vacuum-separated ZrO$_{2}$ (011) slab containing 8 cation planes and constructed from the non-centrosymmetric orthorhombic structure (space group Pca2_1), polar axis c, with 1 × (O added as a peroxide) on each face per 38 Å² cell, faces named by its polarization as cut by r2SCAN+rVV10 (remark: not checked against measurements; the film left that phase as it relaxed, and what it became depends on the search) => layer-averaged cation Bader charge (cation layer 1, numbered from the positive face of the polarisation) 2.62 e, layer-averaged cation Bader charge (cation layer 2, numbered from the positive face of the polarisation) 2.66 e, layer-averaged cation Bader charge (cation layer 3, numbered from the positive face of the polarisation) 2.66 e, layer-averaged cation Bader charge (cation layer 4, numbered from the positive face of the polarisation) 2.67 e, layer-averaged cation Bader charge (cation layer 5, numbered from the positive face of the polarisation) 2.67 e, layer-averaged cation Bader charge (cation layer 6, numbered from the positive face of the polarisation) 2.66 e